1. triclinic W<sub>2</sub>Co<sub>2</sub>BiNa<sub>3</sub>O<sub>12</sub> (space group P1): r2SCAN+U net magnetization 0.0 μB per atom